Computed values

## tetragonal Pt5Ni [P4/mmm]
r²SCAN results
formation energy from the elements: -0.06 eV atom⁻¹

## (NH4)2MoO4 [C2/m]
r²SCAN+rVV10 results
formation energy from the elements: -1.03 eV atom⁻¹

## triclinic HgScC2O6 [P-1]
r²SCAN results
formation energy from the elements: -1.88 eV atom⁻¹

## trigonal CdMgPbF6 [P-31c]
r²SCAN results
formation energy from the elements: -2.91 eV atom⁻¹

## orthorhombic WNa5O4N [Cmc2_1]
r²SCAN results
formation energy from the elements: -1.72 eV atom⁻¹

## Rb3Zn2CoF9 [P-3m1]
r²SCAN+U results
formation energy from the elements: -2.78 eV atom⁻¹

## RhPd5Au6 [Immm]
r²SCAN results
formation energy from the elements: -0.03 eV atom⁻¹

## orthorhombic PtPdRhTi [Pmmm]
r²SCAN results
formation energy from the elements: -0.77 eV atom⁻¹

## CsDy(C2O4)(SO4)·H2O [P21/c]
r²SCAN+rVV10 results
formation energy from the elements: -1.94 eV atom⁻¹

## monoclinic Fe2Ba2As2N [C2/m]
r²SCAN results
formation energy from the elements: -0.87 eV atom⁻¹

## tetragonal La3Ge6N11 [P4bm]
r²SCAN results
formation energy from the elements: -0.70 eV atom⁻¹

## hexagonal FeMn3Nb2 [P6_3/mmc]
r²SCAN results
formation energy from the elements: -0.03 eV atom⁻¹